Computed values

At the BEEF-vdW level, Y2ZnIn (Amm2) shows a ΔHf of -0.37 eV per atom.